First-principles data

| Compound | Space group | Functional | Elastic shear modulus [GPa] | Young's modulus [GPa] | observed |
|---|---|---|---|---|---|
| Th2CH2 | No. 164 | r2SCAN+D4 | 58 | 151 | - |
| CaAu2O6 | No. 162 | r2SCAN | 47 | 122 | - |
| Cs2ZrBi2 | No. 72 | r2SCAN | 4 | 12 | - |
| La4SbO3SeF | No. 3 | r2SCAN | 33 | 87 | - |
| CsRbHfO3 | No. 11 | r2SCAN | 21 | 56 | - |
| NaBaHgBi | No. 216 | r2SCAN+rVV10 | 11 | 30 | - |
| Mg2VCO2 | No. 139 | r2SCAN | 156 | 371 | - |
| Ca2FeOsO6 | No. 11 | r2SCAN+U | 85 | 220 | - |
| YTc2 | No. 15 | r2SCAN | 24 | 69 | - |
| BaW6Br3Cl11 | No. 1 | r2SCAN | 4 | 11 | - |
| Rb3CuO3 | No. 14 | r2SCAN+U | 13 | 34 | - |
| OsSiTe | No. 14 | r2SCAN+rVV10 | 114 | 276 | - |
| KSnS2Cl | No. 62 | r2SCAN | 17 | 42 | - |
| Ti2Zn2N | P-3m1 | r2SCAN+D4 | 94 | 231 | - |
| Tl2SnTeS2 | No. 63 | r2SCAN+rVV10 | 12 | 31 | - |
| Ga2Al2Hf3Sn2O16 | No. 12 | PBEsol | 78 | 204 | - |
| TaO2 | No. 141 | r2SCAN | 108 | 279 | - |
| Mo3O7F2 | No. 38 | r2SCAN | 90 | 233 | - |
| Bi2O3 | No. 61 | r2SCAN+rVV10 | 26 | 63 | Bi2O3 (β (tetragonal)): Young's modulus 90 GPa (490 nm film on fused quartz, (021) oriented, nanoindentation) |
| Sr4GeSiB4O14 | P1 | r2SCAN | 58 | 144 | - |
| SnO2 | No. 87 | r2SCAN+rVV10 | 33 | 90 | SnO2 (P42/mnm): shear modulus 101.7 GPa, Young's modulus 230 GPa (typical, dense ceramic) |
| Ba4PtTe | No. 166 | r2SCAN+rVV10 | 7 | 18 | - |
| Zn4PtO5 | No. 131 | r2SCAN | 36 | 101 | - |
| TiV2O7 | No. 205 | r2SCAN+U | 38 | 96 | - |